Formula  Space group  Case  Functional  Remark  Result
Cd₃S₂Se  P3m1  -  LDA  -  theoretical band gap Eg 0.4 eV
rocksalt MgSe  Fm-3m  (0 0 1) slab, 10.9 Å film  MACE-MPA-0+D3(BJ) (machine-learned potential)  -  specific surface energy 0.6 J/m2
FeSb₂  Pnnm  (0 1 0) slab, 16.1 Å film  PBEsol  doubtful  average distance from each atom to its closest neighbor 2.502 Å; slab thickness between the outermost nuclei 14.82 Å; separation of the closest pair of atoms 2.426 Å
TaWMoSi₆  Fmm2  neutral Si monovacancy (next to 1 Mo, 5 Si, 3 Ta and 1 W), 27-atom cell  r2SCAN  doubtful: the average over energy may be far from the value at the Fermi level itself, and can even change the other way  D(E) averaged from about 0.4 eV below to about 0.4 eV above EF 0.340 states/eV per atom
β-TaNO  P21/c  P substituting for O, 1 in 8  r2SCAN  -  substitutional energy 8.1 eV
Ce2O2Te  I4/mmm  (101) surface, 3.9 Å film  MACE-MPA-0 (machine-learned potential)  -  specific surface energy 0.6 J/m2
In₃Al₂N₅  Cm  -  PBEsol  -  volume 13 Å3/atom
PdNiGeSi  Pmc21  Cu substituting for Ni, 1 in 8  SevenNet-0 (machine-learned potential)  -  substitutional energy 0.8 eV
YCu  Pm-3m  -  PBE  -  D(E) averaged from about 0.2 eV below to about 0.2 eV above EF 0.587 states/eV per atom; average Fermi velocity 5.823 10⁵ m/s
CdZn₃Se₃Te  Pmm2  -  PBE+D3(BJ)  -  volume 26 Å3/atom
In₃AlGaN₂Sb₃  Cm  (0 1 0) slab, 4.0 Å film  PBE  -  average distance from each atom to its closest neighbor 2.192 Å; slab thickness between the outermost nuclei 4.493 Å; separation of the closest pair of atoms 1.826 Å
MgZn₇S₈  P3m1  -  MACE-MPA-0 (machine-learned potential)  -  isotropic shear modulus μ (Hill approximation) 28.87 GPa; E_Hill 75.68 GPa; max. Γ phonon freq. (computed cell) 331.6 cm⁻¹; ΔE_mix vs. P63mc ZnS and P63mc MgS 4.338 meV atom⁻¹; Hill-averaged Poisson ratio 0.311; speed of sound (longitudinal, polycrystalline) 5.320 km s⁻¹
In4Sb3P  P-43m  -  revPBE+D3(BJ)  -  ΔE_mix vs. F-43m InSb and F-43m InP 31.69 meV atom⁻¹
WMoTe₄  Pm  -  LDA  doubtful: it includes the strain energy of another functional's geometry  formation energy from the elements -0.2 eV/atom
TiVSi₂  Pmm2  -  TPSS  -  D(E) averaged from about 0.4 eV below to about 0.4 eV above EF 0.612 states/eV per atom
BaSrZr2O6  I4mm  -  PBE  doubtful  hole effective mass mh* harmonically averaged over directions 1.355 m_e